Simulation summary

We ran ωB97M-V//r2SCAN+rVV10 on the reaction NH2* → NH2(g) (desorption of a radical) at a surface C atom on otherwise H-saturated 4H-SiC(000-1) (H* on an C next to the site, 0.98 nm² cell) (remark: not checked against measurements) and found that its desorption energy is 3.71 eV.

When the reaction Cl* → Cl(g) (desorption of a radical) at a surface Ga atom on otherwise H-terminated GaN(0001)-(2×2) with N adatoms (in-plane supercell area 1.05 nm²) is calculated with RPBE//r2SCAN+rVV10 (remark: not checked against measurements), the desorption energy is 4.38 eV.